Simulation summary

r2SCAN+rVV10 predicts that PbBiBS4 [P2_1] has an electron density of states mass of 0.86 m_e, an effective density of conduction states at 300 K of 2e+19 per cm³, a distance to the next conduction band of 0.29 eV, a hole mass of 1.7 m_e, a hole density of states mass of 2.2 m_e and an effective density of valence states at 300 K of 8.4e+19 per cm³.